At the HSE06 on r2SCAN geometries level, a Zn atom (bonded to 4 O; 3.83 Å from the defect) at an O vacancy holding one H (charge +1; as H on metal; the missing O was bonded to 2 In and 1 Ga; nearest metals Ga at 1.7 Å, In at 2.0 Å, In at 2.4 Å, Ga at 3.3 Å and Zn at 3.8 Å) in low-density a-InGaZnO4 model with ρ = 4.75 g·cm⁻³ (remark: such values missed their lab check; a learned potential made the glass) shows a zinc-67 quadrupolar coupling C_Q of -29.0 MHz.